First-principles data

Within TASK, a near-interface Ge dangling bond with three O back-bonds at GeO2/Ge(111) (5.9 Å into the amorphous GeO2 from interface 2) (remark: one site in one model; its depth differs with its charge; the same calculation in HSE06 missed its lab check) is found to have an ε(+1/0) − E_VBM, Ge of 0.09 eV.